When a single Bi atom adsorbed at the B step edge (triangular microfacet) of Au(111) is calculated with transition-state theory on RPBE with r2SCAN+rVV10's prefactor (remark: the same calculation in r2SCAN+rVV10 missed its lab check on barriers), the rate per path of hopping on the terrace (25 °C) is 6.1e+10 s⁻¹.

When a single Ni adatom at an A step (with a square microfacet) of Pd(111) is calculated with transition-state theory on RPBE with PBEsol's prefactor (remark: the same calculation in r2SCAN+rVV10 missed its lab check on barriers; the slab's magnetism may be an artefact; only a scale, as the barrier is under 3 kT), the rate per path of hopping on the terrace (250 °C) is 1.5e+11 s⁻¹ and the rate per path of hopping on the terrace (400 °C) is 2.9e+11 s⁻¹.

We ran transition-state theory on RPBE with r2SCAN+rVV10's prefactor on an isolated Mg adatom at the A-type step (square microfacet) of Ir(111) (remark: the same calculation in r2SCAN+rVV10 missed its lab check on barriers; only a scale, as the barrier is under 3 kT) and found that its rate per path of hopping on the terrace (250 °C) is 2.8e+11 s⁻¹ and its rate per path of hopping on the terrace (400 °C) is 4.8e+11 s⁻¹.

When a single Zn adatom at a close-packed step of Nb(110) is calculated with transition-state theory on RPBE with PBEsol's prefactor (remark: the same calculation in r2SCAN+rVV10 missed its lab check on barriers; the slab's magnetism may be an artefact; only a scale, as the barrier is under 3 kT), the rate per path of hopping on the terrace (250 °C) is 1.5e+11 s⁻¹ and the rate per path of hopping on the terrace (400 °C) is 2.5e+11 s⁻¹.